Simulation summary

Mn2Pt6B (Fm-3m) | r²SCAN (remark: the magnetic order is undecided) | largest atomic moment 4.33 μB | magnetisation 0.86 T | size of the spin polarisation at Fermi level 1 % | lead of parallel spins over the best other order 1 meV per magnetic atom